Computed values

According to PET-OMat-S (machine-learned potential), HfCu2Al (Fm-3m) (cell parameters taken from TiCu2Al) has a lowest optical phonon frequency at Γ (imaginary shown as negative) of 163.1 cm⁻¹.